Relaxed structures from a DFT study of a Si vacancy near the interface of Al2O3 on Si(001)

They can include metastable forms and reference structures, such as a clean host or a free molecule. Learned potentials proposed many of the starting structures, and made any amorphous part.

A periodic cell (Al108H8O186Si207), relaxed in HSE06:
509
Lattice="10.8885 10.8885 0 -10.8885 10.8885 0 0.0498 0.3116 31.9149" pbc="T T T"
O 1.44 4.231 0.078
O -6.925 7.054 0.129
O 3.981 7.091 0.086
O -1.17 12.648 0.062
O 1.062 15.033 0.405
Si 0.235 5.291 0.539
Si -5.835 5.899 0.547
Si 5.088 5.951 0.504
Si -4.917 10.339 0.489
Si 6.002 10.454 0.497
Si -2.515 2.596 0.555
Si 7.757 8.823 0.612
Si -2.594 13.461 0.633
Si -0.185 0.475 0.69
Si 2.567 3.187 0.708
Si -7.924 8.202 0.736
Si 3.014 8.254 0.723
Si -3.168 8.713 0.655
Si -0.244 11.377 0.719
Si 2.361 14.099 0.85
Si -0.083 16.188 0.784
Si 1.385 6.949 1.821
Si 6.801 7.041 1.754
Si -4.059 12.121 1.827
Si 6.864 12.251 1.844
Si -1.324 4.174 1.889
Si -4.121 6.942 1.854
Si -1.413 9.684 1.879
Si 9.493 9.741 1.894
Si 1.293 17.835 1.862
Si 1.443 1.559 1.977
Si 4.141 4.34 1.958
Si -6.615 9.617 2
Si 4.317 9.669 1.99
Si 4.033 15.232 1.998
Si 1.358 12.403 2.074
Si -1.746 15.061 2.271
Si -5.315 13.706 3.099
Si -2.697 5.584 3.177
Si 0.036 8.307 3.176
Si -8.016 11.053 3.233
Si 5.485 13.736 3.151
Si 0.027 19.256 3.204
Si 0.022 2.871 3.331
Si 2.748 5.652 3.3
Si 2.844 11.016 3.264
Si 2.664 16.553 3.349
Si -5.361 8.245 3.389
Si 5.591 8.275 3.354
Si -2.686 10.992 3.364
Si 8.209 11.062 3.356
Si -0.086 13.738 3.397
Si -3.661 15.022 4.213
Si -4.046 4.212 4.546
Si 1.417 4.253 4.637
Si -1.326 6.949 4.56
Si 4.195 6.924 4.641
Si 1.462 9.612 4.563
Si -9.445 9.705 4.567
Si -6.683 12.443 4.581
Si 4.155 12.421 4.606
Si -1.278 17.929 4.636
Si -1.309 1.523 4.691
Si -6.799 6.952 4.694
Si -4.007 9.614 4.713
Si 6.901 9.662 4.705
Si -1.292 12.292 4.739
Si 1.353 15.119 4.666
Si -5.148 16.411 5.74
Si 2.826 2.887 5.947
Si -2.642 13.747 5.947
Si 0.102 0.158 5.969
Si -2.69 2.902 5.984
Si -5.396 5.556 5.959
Si 0.048 5.614 5.964
Si -8.134 8.349 5.995
Si -2.63 8.267 6.021
Si 2.82 8.287 5.974
Si 8.274 8.333 6.037
Si 0.129 10.942 5.989
Si -5.38 11.046 5.982
Si 5.505 11.055 5.99
Si 2.77 13.757 5.973
Si 0.031 16.513 5.992
Si -6.599 15.128 7.197
Si 1.46 1.524 7.324
Si -1.306 4.252 7.331
Si -4.029 6.912 7.337
Si 1.446 6.947 7.328
Si -6.756 9.693 7.343
Si 4.144 9.674 7.335
Si -4.011 12.407 7.33
Si 1.437 12.366 7.335
Si -1.309 15.12 7.33
Si 4.14 15.107 7.328
Si -3.988 17.796 7.289
Si -1.251 9.631 7.351
Si 6.868 12.413 7.355
Si 1.417 17.863 7.354
Si -1.24 20.595 7.354
Si 2.885 5.576 8.605
Si 0.07 2.874 8.674
Si -2.655 5.589 8.713
Si -5.381 8.31 8.681
Si 0.1 8.299 8.713
Si 5.526 8.287 8.653
Si -8.107 11.04 8.708
Si -2.615 11.032 8.67
Si 2.788 11.016 8.709
Si 8.265 11.055 8.696
Si 0.061 13.743 8.679
Si -5.369 13.777 8.669
Si 5.495 13.771 8.7
Si -2.647 16.475 8.7
Si 2.802 16.483 8.686
Si 0.078 19.225 8.717
Si 1.481 4.234 9.978
Si 4.178 6.935 10.039
Si -1.286 6.97 10.048
Si -3.987 9.669 10.02
Si 6.904 9.656 10.014
Si -6.731 12.41 10.017
Si 4.149 12.39 10.035
Si 1.43 15.113 10.022
Si -1.295 17.868 10.043
Si -1.279 1.522 10.082
Si -4.016 4.227 10.061
Si -6.725 6.945 10.062
Si -9.463 9.684 10.09
Si 1.427 9.667 10.088
Si -1.288 12.39 10.076
Si -4.009 15.117 10.05
Si 0.107 5.604 11.338
Si -5.331 11.07 11.346
Si 5.558 11.053 11.349
Si -2.679 2.865 11.433
Si -5.325 5.613 11.435
Si -8.097 8.299 11.415
Si -2.642 8.322 11.427
Si 2.801 8.285 11.403
Si -8.107 13.739 11.373
Si -2.681 13.747 11.426
Si 2.773 13.733 11.381
Si -5.321 16.498 11.427
Si 0.075 16.5 11.359
Si -2.647 19.207 11.431
Si -10.83 11.035 11.47
Si 0.06 11.025 11.466
Si -1.299 4.293 12.682
Si -6.67 9.692 12.658
Si 4.217 9.68 12.659
Si -6.696 15.07 12.681
Si 4.188 15.068 12.684
Si -1.319 15.179 12.693
Si 1.418 6.931 12.765
Si -3.953 6.967 12.84
Si -1.338 9.684 12.84
Si 9.55 9.685 12.839
Si -9.452 12.413 12.8
Si -4.029 12.376 12.821
Si 1.43 12.406 12.803
Si 6.861 12.37 12.819
Si 1.41 17.822 12.771
Si -3.957 17.851 12.842
Si -0.02 2.942 14.049
Si 2.853 5.518 14.001
Si -7.997 10.995 14.048
Si 2.89 10.989 14.046
Si -0.024 13.83 14.05
Si 2.85 16.407 14.003
Si 0.021 8.274 14.147
Si -5.332 8.423 14.092
Si 5.555 8.418 14.096
Si -2.567 5.574 14.203
Si -5.409 13.757 14.156
Si 5.481 13.754 14.153
Si -2.581 16.459 14.214
Si 0.016 19.165 14.153
Si -2.712 11.04 14.263
Si 8.177 11.038 14.265
Si -6.705 6.966 15.253
Si 4.181 6.965 15.257
Si -9.414 9.667 15.343
Si 1.473 9.666 15.343
Si 1.467 4.192 15.351
Si 1.463 15.079 15.353
Si -1.365 1.655 15.511
Si -4.011 4.198 15.506
Si -6.764 12.372 15.545
Si 4.123 12.37 15.542
Si -1.369 12.545 15.513
Si -4.022 15.086 15.518
Si -1.26 6.947 15.667
Si -4.095 9.692 15.701
Si 6.793 9.69 15.702
Si -1.265 17.834 15.671
Si -10.393 11.488 16.384
Si 0.492 11.487 16.383
Si -5.152 5.901 16.627
Si 5.727 5.902 16.637
Si 2.698 8.131 16.606
Si -8.712 13.177 16.555
Si 2.175 13.174 16.554
Si 2.699 19.018 16.605
Si 0.541 5.806 16.748
Si 0.538 16.693 16.752
Si -2.887 8.111 17.012
Si -2.913 13.618 17.04
Si 7.979 13.617 17.035
Si -2.891 18.997 17.017
O 1.593 7.016 17.137
Si -5.272 11.329 17.08
Si 5.616 11.329 17.077
O 1.593 17.903 17.134
O -4.007 6.919 17.265
O -4.014 17.807 17.273
O -3.903 12.276 17.5
O 6.986 12.277 17.496
H 4.957 5.34 17.762
O -7.292 8.713 17.798
O 3.598 8.714 17.798
H -10.702 11.196 17.814
H 0.184 11.194 17.813
H 4.972 16.218 17.752
O 2.182 2.36 18.218
O 0.45 5.049 18.199
O 2.18 13.247 18.217
O 0.446 15.939 18.205
O -2.351 8.761 18.383
O 8.535 8.757 18.389
O -2.591 3.346 18.468
O -2.594 14.236 18.471
O -5.679 11.275 18.714
O 5.21 11.277 18.711
Al 1.065 3.628 19.243
Al 1.066 14.516 19.245
O -9.401 10.034 19.297
O 1.488 10.034 19.294
Al -9.274 11.743 19.277
Al 1.612 11.743 19.278
Al -3.855 11.782 19.401
Al 7.034 11.782 19.397
Al -7.158 8.265 19.455
Al 3.727 8.267 19.456
O 2.499 4.667 19.612
O -5.46 7.604 19.622
O 5.425 7.604 19.627
O -2.099 11.499 19.603
O 8.79 11.496 19.601
O 2.498 15.556 19.61
O 0.35 2.052 19.682
O 0.349 12.941 19.685
Al 1.157 6.046 19.753
O -5.479 15.588 19.835
O 5.398 15.591 19.833
Al 1.159 16.933 19.759
O -2.974 5.606 19.865
Al -2.238 9.635 19.925
Al 8.649 9.634 19.928
O -2.972 16.499 19.866
O 2.242 7.475 19.998
O 2.244 18.363 20.001
Al -3.242 3.77 20.142
Al -4.635 6.145 20.06
O -0.2 7.202 20.098
Al -3.249 14.662 20.143
Al -4.633 17.037 20.064
O -0.199 18.089 20.104
O -3.974 10.165 20.297
O 6.912 10.168 20.298
O -4.302 13.186 20.311
O 6.588 13.186 20.308
Al 0.852 8.78 20.36
Al -6.437 11.109 20.399
Al 4.451 11.111 20.395
Al 0.854 19.667 20.363
O -7.983 11.949 20.491
O 2.904 11.949 20.491
Al -1.05 1.596 20.626
Al 3.903 4.425 20.591
O 0.269 4.674 20.567
Al -1.052 12.489 20.629
Al 3.897 15.313 20.594
O 0.278 15.559 20.578
Al -1.77 6.627 20.705
O -6.597 9.414 20.678
O 4.289 9.418 20.677
Al -1.773 17.522 20.706
O -0.724 9.621 20.813
O -0.725 20.506 20.816
Al -4.862 8.727 20.958
Al 6.023 8.732 20.96
O -2.817 8.103 21.08
O -2.817 18.995 21.085
O -1.817 3.123 21.16
O -1.818 14.019 21.16
O -6.752 13.917 21.639
O 4.138 13.916 21.636
O -4.774 6.594 21.806
O 6.119 6.595 21.81
O -5.649 11.618 21.912
O 5.234 11.621 21.91
O -0.276 0.921 22.042
O 3.414 5.492 22.021
O -0.278 11.813 22.046
O 3.407 16.373 22.031
Al -0.448 4.432 22.141
O 1.37 9.195 22.119
Al -8.078 12.791 22.05
Al 2.821 12.78 22.057
Al -5.031 13.384 22.064
Al 5.856 13.387 22.061
O -3.953 14.938 22.061
O 6.935 14.937 22.055
Al -0.458 15.331 22.143
O 1.37 20.081 22.124
O -1.801 5.685 22.231
O -1.806 16.582 22.234
O 1.531 3.115 22.375
O 1.545 13.994 22.399
Al -0.25 10.028 22.522
Al -0.248 20.915 22.523
O -4.674 9.136 22.727
O 6.21 9.138 22.728
Al 4.661 6.462 22.767
Al 4.658 17.348 22.766
Al -2.687 8.439 22.885
Al 8.199 8.44 22.89
Al -4.219 10.929 22.909
Al 6.661 10.93 22.91
O -3.52 12.555 22.91
O 7.359 12.558 22.916
Al -2.56 3.116 22.967
Al 2.175 4.639 22.983
Al -2.56 14.005 22.969
Al 2.168 15.529 22.999
Al -3.666 5.568 23.101
O 0.721 5.599 23.054
Al -3.665 16.46 23.106
O 0.714 16.49 23.062
O -0.899 8.295 23.182
O -0.9 19.187 23.194
O -6.909 7.959 23.261
O 3.98 7.963 23.259
O -2.54 10.21 23.255
O 8.339 10.211 23.26
O -8.722 11.776 23.319
O 2.17 11.76 23.321
O -0.815 3.162 23.434
Al -8.467 8.755 23.42
Al 2.418 8.754 23.415
O -0.813 14.057 23.432
Al 0.43 1.801 23.504
Al 0.436 12.697 23.497
Al 0.012 6.984 23.946
O -3.236 7.145 23.958
O -5.592 13.615 23.973
O 5.276 13.623 23.975
O -5.401 16.452 24.003
O 5.486 16.45 24.001
Al 0.01 17.874 23.96
O -3.236 18.036 23.967
O -0.14 10.807 24.248
O -0.147 21.704 24.245
O -2.924 4.347 24.306
Al -5.914 9.177 24.271
Al 4.972 9.174 24.276
O -2.92 15.238 24.312
O 2.987 4.136 24.443
O -5.158 10.822 24.492
O 5.714 10.825 24.489
O 2.966 15.057 24.484
O 1.458 7.83 24.581
O 1.46 18.721 24.59
O 3.184 9.739 24.733
O -7.689 9.76 24.707
Al -6.137 15.084 24.713
Al 4.743 15.093 24.721
Al -1.757 10.475 24.841
Al 9.129 10.473 24.841
Al -8.743 11.324 25.076
Al 2.126 11.316 25.079
Al -5.807 12.306 25.09
Al 5.069 12.309 25.088
O 1.048 2.048 25.287
O 1.038 12.937 25.284
O -0.625 6.149 25.361
O -0.617 17.03 25.378
Al -2.012 5.063 25.592
Al -3.497 7.676 25.644
O -5.188 8.284 25.64
O 5.706 8.293 25.644
Al -2.013 15.951 25.603
Al 7.396 7.682 25.656
O -2.342 9.039 25.698
O 8.558 9.04 25.707
O 3.436 12.445 25.669
O -7.44 12.451 25.679
Al 2.331 3.137 25.85
Al 2.328 14.005 25.86
Al 1.999 8.445 26.2
O -2.354 11.481 26.191
O 8.536 11.479 26.192
Al 1.98 19.317 26.217
O -3.161 6.099 26.442
O -9.45 10.216 26.441
O 1.435 10.229 26.459
O -6.389 15.223 26.488
O 4.504 15.232 26.497
O -3.15 16.996 26.453
O 1.852 4.885 26.602
O -5.018 12.892 26.572
O 5.861 12.889 26.573
O 1.829 15.754 26.701
O -1.019 4.223 26.811
O 3.467 7.435 26.754
O -1.03 15.12 26.843
O 3.454 18.315 26.756
Al 0.279 5.751 26.923
Al 0.245 16.643 26.971
Al 3.408 5.701 27.061
Al 3.419 16.588 27.081
O 0.8 7.526 27.192
Al -3.541 12.249 27.197
Al 7.347 12.253 27.188
O 0.773 18.414 27.21
Al -5.7 8.106 27.414
Al 5.185 8.115 27.416
Al -2.669 9.753 27.354
Al 8.222 9.757 27.362
O -3.649 8.283 27.668
O 7.24 8.29 27.669
Al -10.478 10.861 27.749
Al -6.157 13.744 27.691
O 2.773 13.748 27.707
O -8.132 13.755 27.717
Al 4.735 13.75 27.699
Al 0.403 10.877 27.766
O -0.96 9.734 27.943
Al -1.218 2.982 27.994
Al -1.245 13.879 28.028
O -0.957 20.619 27.961
O 5.648 6.539 28.246
Al -3.27 6.589 28.166
O -3.845 10.872 28.222
O 7.049 10.886 28.229
O -2.948 13.522 28.209
O 7.96 13.537 28.174
Al -3.282 17.479 28.18
O -0.269 1.525 28.329
O -5.241 6.535 28.259
O -0.284 12.429 28.346
O -6.214 9.416 28.369
O 4.688 9.427 28.383
O -1.454 6.901 28.541
Al -0.252 8.15 28.483
Al -0.271 19.032 28.513
O -1.487 17.803 28.612
O 0.506 5.234 28.682
Al 1.88 15.118 28.733
Al 1.905 4.198 28.795
O 3.321 5.272 28.832
O -6.459 12.23 28.79
O 4.428 12.248 28.806
O 0.469 16.164 28.754
O 3.324 16.16 28.847
O -9.097 10.94 28.946
O 1.781 10.98 28.968
Al -8.187 12.429 28.952
Al 2.699 12.46 28.966
O -5.292 14.655 28.973
O 5.615 14.666 28.966
Al -5.444 10.733 29.121
Al 5.448 10.754 29.131
O -2.924 5.231 29.291
O -2.952 16.105 29.289
Al 5.002 5.397 29.404
Al 5.002 16.284 29.426
Al 7.3 14.529 29.536
Al -1.072 5.418 29.623
Al -3.612 14.521 29.574
O -0.992 3.516 29.678
O -1.023 14.411 29.709
Al -1.121 16.309 29.701
O 1.629 13.656 29.835
O 1.645 2.716 29.858
O 0.528 8.651 29.885
O 0.531 19.488 29.914
Al -0.027 2.093 30.173
Al -0.027 13.021 30.197
Al -9.506 9.952 30.395
Al 1.363 9.995 30.413
O -5.2 10.86 30.839
O 5.697 10.925 30.847
O -10.485 11.351 31.043
O 5.501 16.448 31.047
O -5.372 16.476 31.013
H 8.251 8.801 31.142
O 0.371 11.4 31.067
O -0.585 6.006 31.175
H -2.687 8.63 31.197
O -3.37 14.094 31.213
O 7.545 14.066 31.162
O -0.824 16.805 31.343
O -8.319 9.591 31.541
H -7.496 13.746 31.527
O 2.561 9.643 31.551
H 3.116 13.888 31.57
O -1.092 2.013 31.895
